DFT results

Task: estimate the PBEsol on HSE06 geometries result for a substitutional silver atom paired with hydrogen in an interstitial position in silicon (charge -1, spin 1/2, about Cs symmetry, nucleus: Si with 4 Si at 2.35 to 2.36 Å, 3.8 Å from the atom with the most spin, mean of 2 alike, the lower in axial coupling's size of 2 such) (remark: not fully relaxed).
Answer: Voronoi atomic spin population ρ 0.015 electrons